Computed values

[DFT (PBEsol)] Cd3HgSTe3 (P3m1): bulk modulus B0 = 44 GPa
[DFT-LDA] K2N3I (P4/mbm) (remark: doubtful: it includes the strain energy of another functional's geometry): E_f = -0.98 eV per atom
[GAM] B2NP (Pmc21) (remark: doubtful): one-third of the trace of the high-frequency dielectric tensor = 8.406, directionally averaged long-wavelength refractive index = 2.899
[DFT (PBEsol)] NiRh2ScB (P4/mmm): lowest optical phonon frequency at Γ (imaginary shown as negative) = 109.5 cm-1